We ran PBE on Pb substituting for Al (next to 2 Cu and 2 Ru) in RuCu2Al6 [Cmmm] (4.17% Pb) and found that its DOS within ~0.4 eV of E$_F$ is 0.441 states/eV per atom. When NiPdGeSi [P2$_1$/m] is calculated with SevenNet-0 (machine-learned potential) (remark: without LO-TO splitting), the top zone-centre optical mode is 321 cm^-1. When CdKSb(100) surface [P4/nmm] (slab thickness = 7.2 Å) is calculated with RPBE, the computed minimum direct band gap is 0.350 eV. When Sn substituting for Ga in GaSb [I-4m2] (12.5% Sn) is calculated with PBE, the length of lattice vector a is 5.616 Å, the cell parameter along the c axis is 3.148 Å, the mean distance between the dopant and its 6 nearest neighbours is 3.089 Å and the lattice volume change on a per-atom basis is 2.815 %. We ran CHGNet 0.3.0 (machine-learned potential) on Al$_5$P$_2$As$_3$ [R3m] and found that its volume is 22.2 Å^3/atom. When BiSbSeTe$_2$ [C2/m] is calculated with HSE06, the computed E$_{gap}$ is 0.42 eV. When GaInAg$_2$Te$_4$ [I$\bar{4}$] is calculated with LDA, the volume is 30.5 Å^3/atom. When Pr$_2$O$_3$ [P$\bar{3}$m1] is calculated with PBEsol, the computed E$_{gap}$ is 0.00 eV. Measurements on it find a band gap of 3.8 eV (hexagonal). We ran PET-OMAD-S (machine-learned potential) on tungsten on the molybdenum site in Al$_{12}$Mo$_2$NbTa [Pmmm] (1/4 substitution) and found that its ΔE$_{sub}$ is 0.50 eV. We ran PET-OMAD-S (machine-learned potential) on In$_3$PAsSb [Cm] and found that its G$_{Hill}$ is 24.12 GPa, its E$_{Hill}$ is 62.72 GPa, its ν (Hill average) is 0.300, its theoretical Vickers hardness (H$_v$, empirical model) is 3.643 GPa, its longitudinal acoustic velocity (polycrystalline average) is 3.942 km s⁻¹ and its shear sound speed (polycrystalline) is 2.107 km s⁻¹. We ran PBE on a neutral niobium antisite on the aluminum site in AlNb$_2$C MAX phase (32-atom simulation cell) and found that its DOS within ~0.4 eV of E$_F$ is 0.432 states/eV per atom. When Bh PtCo(11$\bar{2}$0) surface (slab thickness = 8.0 Å) is calculated with PBEsol, the nearest-neighbor distance averaged over all atoms is 2.465 Å, the geometric slab thickness excluding atomic radii is 6.721 Å and the smallest interatomic separation is 2.385 Å. When a 2D form of GaInSSe [R3m] (thickness 1 layer) is calculated with r2SCAN+D3(BJ) (remark: doubtful), the valence band maximum below the vacuum level is 6.11 eV. We ran PBE on Ga$_4$C$_3$ [R$\bar{3}$m] and found that its length of lattice vector a is 3.438 Å and its cell parameter along the c axis is 26.70 Å. We ran PBE+D3(BJ) on a 2D form of GaInSe$_2$ [Cm] (thickness 1 layer) and found that its computed E$_{gap}$ is 1.69 eV. We ran PBE on In$_3$AlP$_2$AsSb [Cm] (remark: doubtful: it includes the strain energy of another functional's geometry) and found that its excess enthalpy over a mechanical mixture of Pm In$_4$P$_2$AsSb and Pm Al$_4$P$_2$AsSb is 10.39 meV atom⁻¹. When the (010) surface of NbW2Mo3 [Amm2] (9.0 Å film) is calculated with PBE, the vacuum work function is 4.57 eV. When Pd$_4$Te$_7$S [R3] is calculated with PBE (remark: doubtful), the cell parameter along the c axis is 11.45 Å. When PtCoOSe [R3m] is calculated with revPBE (remark: doubtful), the DOS within ~0.2 eV of E$_F$ is 0.454 states/eV per atom. We ran HSE06@PBE on the (010) surface of Cd3SeTe2 [Imm2] (6.7 Å film) and found that its computed E$_{gap}$ is 2.19 eV. We ran r2SCAN+rVV10 on a 2D form of 4H-SnS$_2$ (thickness 1 layer) and found that its EA is 5.18 eV. Experiment gives SnS2 (P-3m1) an electron affinity of 4.2 eV. When a sheet of Ga3SeS2 [C2/m] (3 layers) is calculated with PBE+D3(BJ), the computed E$_{gap}$ is 1.54 eV. When Ti$_3$ZrSO$_7$ [Cm] is calculated with r2SCAN (remark: doubtful: it includes the strain energy of another functional's geometry), the ΔE$_f$ is -3.05 eV/atom. We ran RPBE on CdZn$_3$S$_3$Se [Amm2] and found that its electron effective mass m* is 0.15 m_e. When Re substituting for W (next to 4 V and 4 W) in NbVW2 [P2/m] (6.25% Re) is calculated with PBEsol, the DOS within ~0.4 eV of E$_F$ is 0.731 states/eV per atom. We ran PBE on a neutral Te-on-Pb antisite (site 2 of 3) in Pb5CdTe6 [P-1] (24-atom cell, from the pure elements) and found that its energy of formation is 1.24 eV. We ran PBE0@PBE on CsCl-type RbBr(110) surface [Pm$\bar{3}$m] (slab thickness = 14.4 Å) and found that its computed minimum direct band gap is 5.612 eV. In experiments on bulk RbBr (rocksalt, Fm-3m), the band gap is 7.4 eV. When wurtzite AlN(10$\bar{1}$0) surface [P6$_3$mc] (slab thickness = 8.1 Å) is calculated with r2SCAN, the EA is 2.83 eV. As measured, AlN (P63mc) has an electron affinity of 1.9 eV. When a sheet of TiVP2S6 [C2] (2 layers) is calculated with PBE+D3(BJ) (remark: doubtful), the nearest-neighbor distance averaged over all atoms is 2.138 Å, the thickness excluding van der Waals radii is 9.387 Å and the average spacing between neighboring layers is 6.226 Å. We ran PBE+D3(BJ) on tellurium on the antimony site in Al$_4$PAs$_2$Sb [R3m] (1/4 substitution) (remark: doubtful: it includes the strain energy of another functional's geometry) and found that its ΔE$_{sub}$ is 0.11 eV. We ran PBEsol+D3(BJ) on Si$_3$C$_2$Ge [I$\bar{4}$m2] and found that its DOS within ~0.4 eV of E$_F$ is 0.177 states/eV per atom. We ran PBE on Al$_6$Co [C2/m] and found that its volume is 15.1 Å^3/atom.